CrB-type AlHf (space group Cmcm) / r2SCAN / volume: 19 Å³/atom
InIrTi (space group C2/m) / r2SCAN / mean Bader charge (Ti): 1.47 e / mean Bader charge (Ir): -1.83 e / mean Bader charge (In): 0.37 e
SnScCuS₃ (space group Pnma) / r2SCAN / distance to the next valence band: 0.00 eV
GaAgBa₂Se₅ (space group Cmc2₁) / r²SCAN+rVV10 / volume: 28 Å³/atom
Sn₃Rh₅ (space group Pbam) / r2SCAN / nearest neighbours (Rh–Sn): 2.61 Å
Zn₂Pd₄Zr₃ (space group C2/m) / r2SCAN / interband ε2 (3 eV): 11 / interband ε2 (5 eV): 13
IrSr₂C (space group I-42d) / r2SCAN (remark: metallic, and in good metals electrons carry most of the heat) / bulk over shear modulus: 1.89 / longitudinal sound speed: 3.94 km/s / transverse sound speed: 2.19 km/s / mean sound speed: 2.44 km/s / Debye temperature: 239 K / minimum lattice thermal conductivity: 0.50 W/(m K)
NiLi₂Si₃ (space group P6₃/mmc) / r2SCAN / states at the Fermi level per eV per atom of its element (Ni 3d): 0.21 / states at the Fermi level per eV per atom of its element (Si 3p): 0.13